First-principles data

When an O atom (bonded to 3 Ga and 1 Zn at 1.84 to 2.14 Å) in amorphous Ga-Zn oxide (Ga:Zn = 5:1) (defect-free, quenched sample 7) is calculated with LAK on r2SCAN geometries (remark: such values missed their lab check; a learned potential made the glass), the ¹⁷O C_Q is 2.86 MHz.
When the reaction N-Zr(NMe2)3* + N2H4 → N-Zr(NMe2)2(NHNH2)* + HNMe2 (co-reactant's ligand exchange; following N-H* + Zr(NMe2)4 → N-Zr(NMe2)3* + HNMe2; the grafted Zr is bonded to one NH and one NH2 of the surface) on β-Si₃N₄(0001) terminated with 6.0 NH₂ and 6.0 NH groups per nm² (1.50 nm² supercell) is calculated with r2SCAN+rVV10, the change in zero-point energy from the adsorbed initial state to the transition state is -0.14 eV, the zero-point energy of the transition state relative to that of the isolated reactants is -0.11 eV and the zero-point energy correction to the reaction energy (separated reactants to separated products) is 0.01 eV.
When the band of the symmetric C-H stretch of CH3 bonded to Si (3 modes per cell) at the reacting site before the step O-SiMe3* + Sn(NMe2)4 → O-Sn(NMe2)3* + SiMe3(NMe2) (earlier: SiMe3(NMe2) binds at O-H and loses NMe2 as HNMe2) on hydroxylated α-cristobalite SiO₂(101) (single silanols, 4.9 OH/nm²) (cell area 1.6 nm²) is calculated with rev-vdW-DF2 (remark: such values missed their lab check in r2SCAN+rVV10), the intensity-weighted band center in the harmonic approximation is 2931 cm⁻¹.
We ran RPBE//rev-vdW-DF2 on SiCl₄ adsorbed on silicon-terminated PtSi(011) (lattice axes b < a < c) with a precoverage of 10.1 Pt per nm² (surface cell area 1.58 nm²) (remark: the same calculation in rev-vdW-DF2 missed its lab check on clean surfaces; it binds differently on the clean surface) and found that its E_ads − E_ads(clean surface), positive if weaker is 0.19 eV.
We ran r2SCAN meta-GGA on He bound to a monovacancy in Ta (Im-3m) (He coordinated by 14 Ta) and found that its He Bader charge is -0.13 e and its He Bader volume is 5.9 Å³.
When an O-vacancy center plus extra H in the near-interface region of the Si₄O₅N₂/Si(001) structure (within non-crystalline Si₄O₅N₂, 1.5 Å from interface no. 1) is calculated with HSE06 hybrid DFT (remark: one site in one model; a metastable level; the passivant doesn't stay bonded at the defect; its rebonding leaves an atom further out short of a bond; this method missed its lab check), the (0/-1) charge transition level above the Si VBM is 0.03 eV.
When the etch step *PH + HCl(g) → Cl (on 2 In) + *PH-H (HCl splitting its H-Cl bond) on InP(100)-(2×2), ending in P dimers with one H each (1.39 nm² cell) is calculated with transition-state theory on RPBE//r2SCAN+rVV10 (remark: not checked against measurements), the log10 of the rate of passing over the activation barrier in s⁻¹ per available site, gas reactant at 1 Torr, 25 °C is -6.7, the log10 of the rate of passing over the activation barrier in s⁻¹ per available site, gas reactant at 1 Torr, 250 °C is -2.5 and the log10 of the rate of passing over the activation barrier in s⁻¹ per available site, gas reactant at 1 Torr, 600 °C is -0.2.
When Si grain-boundary diffusion in fcc Rh along the Σ5 (210)[001] symmetric tilt boundary is calculated with DFT (PBEsol) (remark: the same calculation in r2SCAN missed its lab check), the energy of the segregated solute minus that at its most stable site in bulk Rh is -0.95 eV.
When In on Hf's site next to La on Hf's site in monoclinic HfO2 (P21/c) (charge -1, spin 1/2, about C1 symmetry, nucleus: La with 7 O at 2.24 to 2.48 Å, part of the defect, 4.42 Å from the atom with the most spin) is calculated with HSE06 hybrid DFT (remark: this charge is never the stable one), the spin-up minus spin-down electron count in the atom's Voronoi cell is 0.024 electrons, the s-orbital spin population in the atom's PAW sphere is 0.003 electrons, the local p-channel spin population (PAW-sphere projection) is 0.014 electrons, the integrated d spin density inside the atomic PAW sphere is 0.005 electrons and the f-electron spin density integrated over the atomic PAW sphere is 0.003 electrons.
When a defect pair of a Ga-on-As antisite and a substitutional O impurity at the As site in GaAs (charge 0, spin 1/2, about C1 symmetry, nucleus: As with 4 Ga at 2.45 to 2.50 Å, 4.04 Å from the atom with the most spin) is calculated with DD-PBE0 on HSE06 geometries (remark: the isotropic part lacks core polarization), the ⁷⁵As isotropic hyperfine coupling constant a_iso is 58.3 MHz and the axial component T of the As-75 hyperfine tensor (A∥ = a_iso + 2T) is 21.8 MHz.
When the reaction Co(Me-amd)2* → Co(CH3NC(CH3)NCH2)(Me-amd)* + H* on Co/Si-terminated CoSi(100) precovered with 5.1 CH3 per nm² (1.56 nm² cell, Me-amd: N,N'-dimethylacetamidinate) is calculated with harmonic transition-state theory on rev-vdW-DF2 (remark: this method missed its lab check on clean surfaces' barriers; may be too fast, as any rise to the separated fragments isn't counted), the log10(kf/s⁻¹) at 200 °C is 2.1, the log10(kf/s⁻¹) at 300 °C is 3.9, the log10(kf/s⁻¹) at 400 °C is 5.2 and the log10(reaction probability per collision from the gas) at 300 °C, site blocking by the layer ignored is 0.0.
We ran ωB97M-V//ωB97X-D3(BJ) on the homogeneous gas-phase protolytic reaction between In(CH₃)₃ and CH₃SH producing In(CH₃S)(CH₃)₂ and CH₄ and found that its 298 K reaction enthalpy is -113.4 kJ mol⁻¹, its Gibbs free energy of the products relative to the reactants at 100 °C and 1 bar is -102.3 kJ mol⁻¹, its Gibbs free energy of the products relative to the reactants at 200 °C and 1 bar is -98.9 kJ mol⁻¹, its Gibbs free energy of the products relative to the reactants at 300 °C and 1 bar is -95.4 kJ mol⁻¹ and its Gibbs free energy of the products relative to the reactants at 400 °C and 1 bar is -91.8 kJ mol⁻¹.
When a Hf atom (bonded to 7 O at 2.05 to 2.50 Å and 1 Cl at 2.38 Å; bonded to the added Cl; 2.8 Å into the amorphous HfO2 from the interface) at an O dangling bond (backed by one Hf) with Cl in place of the O (charge 0; 1.2 Å into the amorphous HfO2 from the interface) in a stack of a-HfO₂ on monolayer WSe₂ is calculated with PBEsol ΔSCF on HSE06+D3(BJ) geometries (remark: atoms' shifts narrowly missed their lab check; one small model of the interface; the frozen core made Hf's shifts 21% too large in test molecules), the Hf 4f core-level shift (CLS) referenced to the same atom in the defect-free cell is 0.22 eV, the ΔEB^initial(Hf 4f) vs. the same atom without the defect is 0.40 eV and the Hf 4f chemical shift due to final-state effects, relative to the same atom in the defect-free system is -0.18 eV.
When an unsaturated As bond with As, Ga and In back-bonds, one each, near the interface of Al₂O₃ on As-terminated In₀.₅Ga₀.₅As(001) (1.4 Å into the In0.5Ga0.5As from interface 2, the lower As-terminated (001) face of In0.5Ga0.5As against Al2O3, total charge 0, reaction: among the atoms of As• + H2S, a step that forms As-S) is calculated with RPBE (remark: one path at one site in one model; the start was held apart, and is no minimum; not checked against measurements), the EFS − EIS is -0.32 eV.
When the elementary step SiH₃N(CH₃)₂* → SiH₂N(CH₃)₂* + H* on tetragonal WSi₂(112) (Si termination) with N(CH₃)₂ pre-adsorbed at 4.0 per nm² (surface cell area 1.24 nm²) is calculated with harmonic transition-state theory on rev-vdW-DF2 (remark: this method missed its lab check on clean surfaces' barriers; may be too fast, as any rise to the separated fragments isn't counted), the log10(kf/s⁻¹) at 200 °C is -2.2, the log10(kf/s⁻¹) at 300 °C is 0.2, the log10(kf/s⁻¹) at 400 °C is 1.8 and the log10(reaction probability per collision from the gas) at 300 °C, site blocking by the layer ignored is -13.2.
When the aqueous cleavage of the Ge-Si bond of GeH(OH)2-SiH3 (a cluster model of SiGe) by HF2⁻ with NH4⁺ (3 further explicit waters, etchant at 1 mol/L, its parts already together, associative path) is calculated with ωB97M-V/SMD//B3LYP-D4 (remark: this method missed its lab check; the change with temperature is unreliable; ωB97M-V's barriers for Ge and SiGe are far above those from measured etch rates), the overall free-energy barrier ΔG‡ (80 °C, largest climb from the reactants or any earlier minimum) is 161.3 kJ mol⁻¹ and the log10 of the reaction rate per bond in 1/s from the Eyring equation at 80 °C with the preassociated etchant complex at 1 M is -11.0.
When an O atom (bonded to 2 In and 2 Zn; to 3 In without the defect; 2.61 Å from the defect) at an O vacancy with one H 2.3 Å away (charge -1; as H on metal; the missing O was bonded to 3 In and 1 Ga; the metals nearest to the vacant site are In at 1.9 Å, In at 1.9 Å, Ga at 2.1 Å, In at 2.6 Å and Ga at 3.6 Å) in amorphous InGaZnO4 is calculated with HSE06 on r2SCAN geometries (remark: such values missed their lab check; a learned potential made the glass; it may ionize in a larger cell; metals trap two of the electrons, and in HSE06 such forms are almost never as stable as charge +1), the ¹⁷O C_Q is 5.58 MHz.
When the Mg primary knock-on atom (PKA) in MgO (Fm-3m) ([-1 -0.88 -0.23] knock-on in a 184-atom cell at 0 K, 6-fold coordinated by O, launched 42° from the vector to a bonded neighbour, initial line of flight passing 0.6 Å from the Mg atom 2.9 Å ahead) is calculated with r2SCAN molecular dynamics (remark: this method missed its lab check in oxides; may depend on the cell's size, as an interstitial ended nearer an image of its vacancy; from the kinematics of one head-on collision with a free atom), the threshold H ion energy for any lasting displacement damage is 463 eV, the threshold He ion energy for any lasting displacement damage is 146 eV, the threshold B ion energy for any lasting displacement damage is 83.1 eV, the threshold F ion energy for any lasting displacement damage is 71.9 eV, the threshold Ar ion energy for any lasting displacement damage is 75.3 eV and the threshold As ion energy for any lasting displacement damage is 95.7 eV.
We ran HSE06 hybrid DFT on a defect pair of a substitutional La impurity at the Zr site and a substitutional La impurity at the Zr site in ordered Hf₀.₅Zr₀.₅O₂ (Pc) (polar orthorhombic phase, Hf and Zr in alternate (001) planes, charge -1, spin 1/2, about C1 symmetry, nucleus: O with 1 O at 2.06 Å, 2 Hf at 2.17 to 2.36 Å and 2 Zr at 2.23 to 2.27 Å, 2.06 Å from the atom with the most spin) (remark: this charge is never the stable one) and found that its Fermi contact hyperfine coupling a_iso of ¹⁷O is -77.7 MHz, its A_dip(¹⁷O) (A∥ = A_iso + 2A_dip) is -66.1 MHz, its quadrupolar coupling constant χ of oxygen-17 is -6.35 MHz, its asymmetry of the EFG tensor is 0.22, its spin-up minus spin-down electron count in the atom's Voronoi cell is 0.404 electrons and its s-orbital spin population in the atom's PAW sphere is 0.012 electrons.
When inward diffusion of Cl at the Ni-terminated δ-Ni2Si(100) surface (axes b < a < c, 1.9 Cl atoms/nm², from its most stable site on the surface to that 2.15 to 4.3 Å deep) is calculated with rev-vdW-DF2 (remark: not checked against measurements; a whole plane shifted sideways, so it may depend on the slab's size; the saddle leads to a state with a displaced host atom), the overall energy barrier without zero-point correction is 7.39 eV, the ZPE correction to the activation energy is 0 eV and the ν0(300 °C) is 1.8e+12 s⁻¹.
When a Ga atom (bonded to 4 O at 1.82 to 1.86 Å) (the 3rd highest in coupling of 3 such) in amorphous In-Ga-Zn oxide (In:Ga:Zn = 1:3:2) (defect-free, quenched sample 8) is calculated with LAK on r2SCAN geometries (remark: such values missed their lab check; a learned potential made the glass), the nuclear quadrupole coupling constant C_Q of ⁷¹Ga is -8.8 MHz.
When the aqueous Si-N bond cleavage of SiF₂-NH within the ring cluster SiF₂NH(SiH₂NH)₃ (silicon nitride model) by F⁻ (3 additional explicit water molecules, 1 M etchant, associative mechanism) is calculated with LC-ωPBE-D3(BJ)/SMD//B3LYP-D4 (remark: this method missed its lab check), the Gibbs free energy of TS3 (Si-F bond formation) relative to the separated reactants at 25 °C is 57.8 kJ mol⁻¹, the ΔG for forming the fourth intermediate, an adduct, from the isolated reactants at 25 °C is 9.0 kJ mol⁻¹, the ΔG(TS4) vs. separated reactants (Si–N cleavage, 25 °C) is 31.5 kJ mol⁻¹ and the ΔGPC relative to isolated reactants (T = 25 °C) is -23.3 kJ mol⁻¹.
When the etch step *Al + *NH2 + HCl(g) → *Al-Cl + NH3(g) (HCl turning NH2 into NH3; once the site has reacted with 1 HCl) on AlN(10-10) surface with one OH on every surface Al atom and one H on every surface N atom (0.93 nm² surface cell) is calculated with HSE06-D3(BJ)//r2SCAN+rVV10 (remark: the surface is metastable, as it has a lower form), the calculated E_gap (thin slab, incl. surface states, before reaction) is 5.81 eV, the slab HOMO energy vs. vacuum before the reaction step is -7.86 eV and the position of the slab's lowest empty level prior to reaction, with the vacuum level set to zero is -2.05 eV.
We ran PBEsol (partly with r2SCAN force constants) + T-matrix and Boltzmann transport on a Cl interstitial defect in zinc-blende BN (defect charge +1, conc. 1E20 cm-3, temp. 300 K, relaxation-time approx., w/o free-carrier scattering) (remark: the same calculation in r2SCAN missed its lab check on dopants that give free carriers; the defect's scattering is probably a little low; may not be converged in the phonon mesh; from a small supercell, whose images affect the defect strongly; rough, as an atom is too loosely held to be harmonic; rough, as its distortion may be an artifact of one k-point) and found that its phonon frequency at 50% thermal conductivity accumulation is 11 THz and its MFP below which phonons contribute 50% of the lattice thermal conductivity is 79 nm.